Simulation summary

formula	method	remark	bond dissociation energy D_0 [eV]
cleavage of the H$_2$NS–NH$_2$ bond in gas-phase S(NH$_2$)$_2$	CCSD(T)//ωB97X-D3(BJ)	not checked against measurements	2.50